First-principles data

Calculations on the gas-phase dissociative ionization e⁻ + TiF4(NMe3) → TiF3(NMe3)⁺ + F + 2 e⁻ with B2GP-PLYP-D3(BJ)//ωB97X-D3(BJ) (remark: not checked against measurements) yield a thermochemical threshold at 0 K of 12.00 eV.

Calculations on the gas-phase ion-pair formation e⁻ + HfHF → HfH⁺ + F⁻ + e⁻ with r2SCAN-D4//ωB97X-D3(BJ) (remark: not checked against measurements) yield a thermochemical threshold at 0 K of 10.40 eV.

With CCSD(T)//ωB97X-D3(BJ), we obtain for the gas-phase dissociative electron attachment e⁻ + AsH2(SMe) → AsH2 + SMe⁻ (remark: not checked against measurements) a thermochemical threshold at 0 K of 0.61 eV.

With ωB97M-V//ωB97X-D3(BJ), we obtain for the gas-phase dissociative electron attachment e⁻ + C5Me5H → C10H15 (SMILES [CH2]C1=C(C)C(C)C(C)=C1C) + H⁻ (parent molecule: pentamethylcyclopentadiene) (remark: not checked against measurements) a thermochemical threshold at 0 K of 2.86 eV.

Calculations on the gas-phase dissociative ionization e⁻ + WOBr3 → WBr3 + O⁺ + 2 e⁻ with CCSD(T)//ωB97X-D3(BJ) (remark: not checked against measurements; some of this molecule's thresholds have a large triples correction) yield a thermochemical threshold at 0 K of 20.61 eV.

With ωB97M-V//ωB97X-D3(BJ), we obtain for the gas-phase dissociative ionization e⁻ + HO2 → OH + O⁺ + 2 e⁻ (parent molecule: hydroperoxyl radical) (remark: not checked against measurements; unsure, as CCSD(T) disagrees) a thermochemical threshold at 0 K of 16.66 eV.

With B2GP-PLYP-D3(BJ)//ωB97X-D3(BJ), we obtain for the gas-phase dissociative ionization e⁻ + CuCp(SMe2) → Cu(SMe2) + Cp⁺ + 2 e⁻ (remark: not checked against measurements) a thermochemical threshold at 0 K of 11.75 eV.

With CCSD(T)//ωB97X-D3(BJ), we obtain for the gas-phase dissociative ionization e⁻ + In(dmae) → In⁺ + dmae + 2 e⁻ (dmae: 2-dimethylaminoethoxo) (remark: not checked against measurements) a thermochemical threshold at 0 K of 9.71 eV.

With PBE0-D3(BJ)//ωB97X-D3(BJ), we obtain for the reaction MoOF(g) + e⁻ → MoO⁺(g) + F⁻(g) + e⁻ (remark: not checked against measurements; a ground state's spin is unsure) a thermochemical threshold at 0 K of 10.26 eV.

With r2SCAN-D4//ωB97X-D3(BJ), we obtain for dissociative ionization of gaseous SnBrI3 into SnBrI2 + I⁺ + 2 e⁻ by electron impact (remark: not checked against measurements) a thermochemical threshold at 0 K of 12.57 eV.

Calculations on the gas-phase dissociative ionization e⁻ + HfCl4(py) → HfCl4 + pyridine⁺ + 2 e⁻ (py: pyridine) with PBE0-D3(BJ)//ωB97X-D3(BJ) (remark: not checked against measurements) yield a thermochemical threshold at 0 K of 9.93 eV.

With CCSD(T)//ωB97X-D3(BJ), we obtain for dissociative ionization of gaseous InH2F into InHF + H⁺ + 2 e⁻ by electron impact (remark: not checked against measurements) a thermochemical threshold at 0 K of 16.54 eV.

Calculations on the reaction NiHCl(g) + e⁻ → NiH⁺(g) + Cl(g) + 2e⁻ with CCSD(T)//ωB97X-D3(BJ) (remark: not checked against measurements) yield a thermochemical threshold at 0 K of 11.97 eV.

With CCSD(T)//ωB97X-D3(BJ), we obtain for the O-loss channel forming SeF4⁻ in DEA to gaseous SeOF4 (remark: not checked against measurements) a thermochemical threshold at 0 K of -0.11 eV.

Calculations on the gas-phase dissociative electron attachment e⁻ + AlCl2(OEt) → AlCl(OEt) + Cl⁻ with B2GP-PLYP-D3(BJ)//ωB97X-D3(BJ) (remark: not checked against measurements) yield a thermochemical threshold at 0 K of 1.46 eV.

With r2SCAN-D4//ωB97X-D3(BJ), we obtain for the gas-phase dissociative electron attachment e⁻ + IrOBr4 → IrBr4⁻ + O (remark: not checked against measurements) a thermochemical threshold at 0 K of -0.60 eV.